DFT results

TiVS₂Te₂ [P6̄m2, hexagonal] | r2SCAN+rVV10+SOC | density of electronic states g(E) within roughly 0.2 eV on either side of the Fermi level 0.577 states/eV per atom | largest atomic spin magnetic moment 1.247 μ_B | magnitude of the largest atomic orbital magnetic moment 0.011 μ_B
Ag₂CuGeS₄ [I4̄, tetragonal], on the lattice of Ag2CuSiS4 | PBEsol | density of electronic states g(E) within roughly 0.2 eV on either side of the Fermi level 0.643 states/eV per atom
VRuO₄ [Cmmm, orthorhombic] | mBEEF (remark: doubtful: the cells may be in different spin or electronic states, so their differences needn't come from the stated change) | density of electronic states g(E) within roughly 0.2 eV on either side of the Fermi level 0.558 states/eV per atom
Zr₅TaIr₂ [P4̄m2, tetragonal] | TM | density of electronic states g(E) within roughly 0.2 eV on either side of the Fermi level 1.108 states/eV per atom
Ti2RhPtPb2 [P-6m2] | r²SCAN | density of electronic states g(E) within roughly 0.2 eV on either side of the Fermi level 0.692 states/eV per atom
ZrCu₆Al [P4/mmm, tetragonal] | LDA | density of electronic states g(E) within roughly 0.2 eV on either side of the Fermi level 0.577 states/eV per atom
MnNi₇ [Fm3̄m, cubic] | TM | density of electronic states g(E) within roughly 0.2 eV on either side of the Fermi level 1.028 states/eV per atom | spin polarisation of the electronic states near the Fermi level -62.44 % | largest atomic spin magnetic moment 3.298 μ_B
Fe₄Cu₅ [I4/mmm, tetragonal] | rVV10 | density of electronic states g(E) within roughly 0.2 eV on either side of the Fermi level 0.662 states/eV per atom | spin polarisation of the electronic states near the Fermi level -40.32 % | largest atomic spin magnetic moment 2.389 μ_B
Mo₂GaC MAX phase [P6₃/mmc, hexagonal], -2% uniaxial strain along [1-100] | r²SCAN | density of electronic states g(E) within roughly 0.2 eV on either side of the Fermi level 0.522 states/eV per atom | total energy per atom referenced to zero strain 3.540 meV per atom | longitudinal stress in uniaxial tension (+) or compression (−) -4.473 GPa
TaTiN [P31m, trigonal] | r²SCAN | density of electronic states g(E) within roughly 0.2 eV on either side of the Fermi level 0.362 states/eV per atom
WRh₂Al [P4/mmm, tetragonal] | r²SCAN (remark: doubtful: the average over energy may be far from the value at the Fermi level itself, and can even change the other way) | density of electronic states g(E) within roughly 0.2 eV on either side of the Fermi level 0.274 states/eV per atom | ⟨v_F⟩ 6.691 10⁵ m/s
Ti6Al2C [P-62m], on the lattice of Ti6Ga2C | GAM | density of electronic states g(E) within roughly 0.2 eV on either side of the Fermi level 0.634 states/eV per atom